DFT results

Within PBEsol, Nb8ReN9 (space group Cm, No. 8) (middle pair) is found to have an average DOS within approximately ±0.4 eV of the Fermi level of 0.268 states/eV per atom.
A neutral Bi interstitial in Ge2BiGaTe5 (space group R3m) (36-atom cell) was studied in LDA, where its average DOS within approximately ±0.4 eV of the Fermi level equals 0.348 states/eV per atom.